[HISS] N on O's site with added H near the interface of amorphous SiO2 on amorphous InGaZnO4, 3.0 Å into the amorphous InGaZnO4 from interface 1 (remark: one site in one model; a metastable level in HSE06; the passivant doesn't stay bonded at the defect; the same calculation in HSE06 missed its lab check): Fermi level above the amorphous InGaZnO4 VBM at which charge states +1 and 0 have equal formation energy = 1.91 eV